Calculated properties

amorphous indium gallium zinc oxide with an atomic ratio of In:Ga:Zn = 1:1:2, Zn atom (bonded to 4 O; 3.44 Å from the defect) at an O vacancy holding two H (charge 0; as two H on metals; the missing O was bonded to 2 In and 2 Zn; nearest metals Zn at 1.8 Å, In at 2.2 Å, In at 2.4 Å, Zn at 2.6 Å and Ga at 3.3 Å) by LAK on r²SCAN geometries (remark: such values missed their lab check; a learned potential made the glass) => C_Q(⁶⁷Zn) 42.9 MHz
a-GaZnO (Ga:Zn = 1:1), Zn atom (bonded to 4 O; 2.82 Å from the defect) at an O vacancy holding two H (charge 0; as two H on metals; the missing O was bonded to 1 Ga and 2 Zn; nearest metals Ga at 1.8 Å, Zn at 2.0 Å, Zn at 2.1 Å, Zn at 2.8 Å and Zn at 3.7 Å) by LAK on r²SCAN geometries (remark: such values missed their lab check; a learned potential made the glass) => C_Q(⁶⁷Zn) 27.3 MHz
a-InZnO (In:Zn = 1:3), Zn atom (bonded to 4 O; 2.58 Å from the defect) at interstitial H (charge -1; as H on metal; nearest metals In at 1.8 Å, Zn at 2.5 Å, Zn at 2.6 Å, Zn at 2.7 Å and Zn at 3.2 Å) by DFT-r2SCAN (remark: such values missed their lab check; a learned potential made the glass; usually not the lowest form at this charge; the sign means little, as η is near 1) => C_Q(⁶⁷Zn) -14.3 MHz, quadrupolar asymmetry parameter ηQ 0.98
a-InZnO (In:Zn = 1:2), Zn atom (bonded to 3 O and 1 H; to 4 O without the defect; 1.67 Å from the defect) at an O vacancy holding one H (charge -1; as H on metal; the missing O was bonded to 4 Zn; nearest metals Zn at 1.7 Å, Zn at 1.8 Å, Zn at 2.3 Å, Zn at 3.2 Å and Zn at 3.4 Å) by LAK on r²SCAN geometries (remark: such values missed their lab check; a learned potential made the glass; it may ionize in a larger cell; metals trap two of the electrons, and in HSE06 such forms are almost never as stable as charge +1; includes a lasting rearrangement of the glass; the sign means little, as η is near 1) => C_Q(⁶⁷Zn) 12.3 MHz
amorphous Ga-Zn oxide (Ga:Zn = 1:5), Zn atom (bonded to 5 O; to 4 O without the defect; 3.56 Å from the defect) at interstitial H (charge -1; as H on metal; nearest metals Zn at 1.6 Å, Zn at 1.7 Å, Ga at 3.3 Å, Zn at 3.4 Å and Zn at 3.5 Å) by LAK on r²SCAN geometries (remark: such values missed their lab check; a learned potential made the glass; usually not the lowest form at this charge; includes a lasting rearrangement of the glass) => C_Q(⁶⁷Zn) 16.0 MHz
amorphous In-Ga-Zn oxide (In:Ga:Zn = 1:3:2), Zn atom (bonded to 3 O; 3.31 Å from the defect) at an O vacancy holding one H (charge +1; as H on metal; the missing O was bonded to 2 In, 1 Ga and 1 Zn; nearest metals In at 2.0 Å, Zn at 2.1 Å, In at 2.4 Å, Ga at 3.0 Å and Ga at 3.3 Å) by HSE06 on r²SCAN geometries (remark: such values missed their lab check; a learned potential made the glass) => C_Q(⁶⁷Zn) 48.1 MHz
amorphous In-Ga-Zn oxide (In:Ga:Zn = 3:1:1), Zn atom (bonded to 4 O at 1.96 to 2.11 Å), defect-free, quenched sample 7 by r²SCAN with semicore states (remark: such values missed their lab check; a learned potential made the glass) => C_Q(⁶⁷Zn) 23.1 MHz
a-GaZnO (Ga:Zn = 1:2), Zn atom (bonded to 4 O; 3.54 Å from the defect) at interstitial H (charge +1; as a hydroxyl; nearest metals Ga at 2.4 Å, Zn at 2.5 Å, Zn at 2.6 Å, Zn at 2.8 Å and Ga at 2.9 Å) by DFT-r2SCAN (remark: such values missed their lab check; a learned potential made the glass; includes a lasting rearrangement of the glass; the sign means little, as η is near 1) => C_Q(⁶⁷Zn) -15.6 MHz, quadrupolar asymmetry parameter ηQ 0.95
amorphous indium gallium zinc oxide with an atomic ratio of In:Ga:Zn = 5:1:6, Zn atom (bonded to 4 O; 3.44 Å from the defect) at an O vacancy with one H 2.5 Å away (charge -1; as H on metal; the missing O was bonded to 2 In and 2 Zn; the metals nearest to the vacant site are In at 1.6 Å, In at 1.9 Å, In at 2.5 Å, Zn at 2.5 Å and Zn at 2.8 Å) by HSE06 on r²SCAN geometries (remark: such values missed their lab check; a learned potential made the glass; it may ionize in a larger cell; metals trap two of the electrons, and in HSE06 such forms are almost never as stable as charge +1; includes a lasting rearrangement of the glass; the sign means little, as η is near 1) => C_Q(⁶⁷Zn) 14.9 MHz
amorphous indium gallium zinc oxide with an atomic ratio of In:Ga:Zn = 2:1:3, Zn atom (bonded to 4 O; 1.91 Å from the defect) at an O vacancy (charge 0; the missing O was bonded to 2 In and 2 Zn; nearest metals Zn at 1.4 Å, In at 1.8 Å, Zn at 1.9 Å, In at 2.5 Å and In at 3.5 Å) by LAK on r²SCAN geometries (remark: such values missed their lab check; a learned potential made the glass) => C_Q(⁶⁷Zn) -6.2 MHz
amorphous indium gallium zinc oxide with an atomic ratio of In:Ga:Zn = 2:3:1, Zn atom (with a share of the trapped electrons; neighbours O at 1.97, 2.00 and 2.10 Å; nearest metal In at 2.54 Å; 1.42 Å from the defect) at an O vacancy (charge 0; the missing O was bonded to 2 In, 1 Ga and 1 Zn; nearest metals Zn at 1.4 Å, In at 1.8 Å, In at 2.3 Å, Ga at 2.7 Å and Ga at 3.8 Å) by HSE06 on r²SCAN geometries (remark: such values missed their lab check; a learned potential made the glass; the sign means little, as η is near 1) => C_Q(⁶⁷Zn) -18.1 MHz, quadrupolar asymmetry parameter ηQ 0.95
amorphous In-Ga-Zn oxide (In:Ga:Zn = 1:1:4), Zn atom (bonded to 5 O; 3.87 Å from the defect) at an O vacancy holding two H (charge 0; as two H on metals; the missing O was bonded to 2 In and 2 Zn; nearest metals In at 2.0 Å, Zn at 2.1 Å, Zn at 2.2 Å, In at 2.9 Å and Ga at 3.1 Å) by LAK on r²SCAN geometries (remark: such values missed their lab check; a learned potential made the glass; the sign means little, as η is near 1) => C_Q(⁶⁷Zn) -29.0 MHz
amorphous In-Zn oxide (In:Zn = 2:1), Zn atom (bonded to 4 O at 1.91 to 2.06 Å) (the lower in coupling of 2 such), defect-free, quenched sample 5 by r²SCAN with semicore states (remark: such values missed their lab check; a learned potential made the glass) => C_Q(⁶⁷Zn) -24.2 MHz
a-GaZnO (Ga:Zn = 2:1), Zn atom (bonded to 4 O; 3.09 Å from the defect) at interstitial H (charge -1; as H on metal; nearest metals Zn at 1.6 Å, Ga at 1.8 Å, Ga at 2.9 Å, Zn at 3.1 Å and Zn at 3.2 Å) by HSE06 on r²SCAN geometries (remark: such values missed their lab check; a learned potential made the glass; usually not the lowest form at this charge; the sign means little, as η is near 1) => C_Q(⁶⁷Zn) -19.7 MHz
amorphous In-Ga-Zn oxide (In:Ga:Zn = 2:1:2), Zn atom (bonded to 3 O; to 4 O without the defect; 1.73 Å from the defect) at an O vacancy with one H 3.5 Å away (charge -1; as H on metal; the missing O was bonded to 2 In and 1 Zn; the metals nearest to the vacant site are In at 1.6 Å, Zn at 1.7 Å, Zn at 1.8 Å, In at 3.6 Å and Zn at 4.0 Å) by HSE06 on r²SCAN geometries (remark: such values missed their lab check; a learned potential made the glass; metals trap two of the electrons, and in HSE06 such forms are almost never as stable as charge +1) => C_Q(⁶⁷Zn) -19.8 MHz
amorphous InGaZnO4 of low density (5.24 g/cm³), Zn atom (bonded to 4 O; 3.34 Å from the defect) at an O vacancy (charge +2; the missing O was bonded to 1 In, 1 Ga and 1 Zn; nearest metals Ga at 2.4 Å, In at 2.5 Å, Zn at 2.6 Å, Ga at 2.8 Å and Zn at 3.3 Å) by DFT-r2SCAN (remark: such values missed their lab check; a learned potential made the glass) => C_Q(⁶⁷Zn) -7.3 MHz, quadrupolar asymmetry parameter ηQ 0.35
amorphous Ga-Zn oxide (Ga:Zn = 5:1), Zn atom (with a share of the trapped electrons; neighbours O at 1.91, 1.99 and 2.16 Å; nearest metal Ga at 2.34 Å; 2.56 Å from the defect) at interstitial H (charge -1; as a hydroxyl; nearest metals Zn at 2.5 Å, Ga at 2.5 Å, Zn at 2.6 Å, Ga at 2.8 Å and Ga at 3.0 Å) by DFT-r2SCAN (remark: such values missed their lab check; a learned potential made the glass; metals trap two of the electrons; the sign means little, as η is near 1) => C_Q(⁶⁷Zn) -26.9 MHz, quadrupolar asymmetry parameter ηQ 0.94
a-InZnO (In:Zn = 1:5), Zn atom (bonded to 4 O; 3.59 Å from the defect) at an O vacancy (charge 0; the missing O was bonded to 2 In and 2 Zn; nearest metals In at 1.7 Å, Zn at 1.9 Å, Zn at 2.1 Å, In at 2.9 Å and Zn at 3.2 Å) by DFT-r2SCAN (remark: such values missed their lab check; a learned potential made the glass; it may ionize in a larger cell; the sign means little, as η is near 1) => C_Q(⁶⁷Zn) -8.4 MHz, quadrupolar asymmetry parameter ηQ 0.93
amorphous indium gallium zinc oxide with an atomic ratio of In:Ga:Zn = 3:1:2, Zn atom (bonded to 4 O; 3.90 Å from the defect) at an O vacancy (charge +2; the missing O was bonded to 4 In; nearest metals In at 2.3 Å, In at 2.4 Å, In at 2.5 Å, In at 2.6 Å and Ga at 3.5 Å) by LAK on r²SCAN geometries (remark: such values missed their lab check; a learned potential made the glass) => C_Q(⁶⁷Zn) -18.5 MHz
amorphous indium gallium zinc oxide with an atomic ratio of In:Ga:Zn = 1:3:6, Zn atom (bonded to 4 O at 1.87 to 1.99 Å), defect-free quenched configuration #8 by r²SCAN with semicore states (remark: such values missed their lab check; a learned potential made the glass; the sign means little, as η is near 1) => C_Q(⁶⁷Zn) 20.9 MHz
amorphous In-Ga-Zn oxide (In:Ga:Zn = 1:2:1), Zn atom (bonded to 3 O and 2 H; to 4 O without the defect; 1.66 Å from the defect) at an O vacancy holding two H (charge 0; as two H on metals; the missing O was bonded to 2 Ga and 1 Zn; nearest metals Zn at 1.7 Å, Ga at 1.9 Å, Ga at 2.1 Å, Ga at 3.1 Å and Zn at 3.3 Å) by HSE06 on r²SCAN geometries (remark: such values missed their lab check; a learned potential made the glass) => C_Q(⁶⁷Zn) 14.4 MHz
amorphous In-Ga-Zn oxide (In:Ga:Zn = 1:4:1), Zn atom (bonded to 4 O at 1.88 to 1.97 Å), defect-free, quenched sample 7 by LAK on r²SCAN geometries (remark: such values missed their lab check; a learned potential made the glass) => C_Q(⁶⁷Zn) 15.1 MHz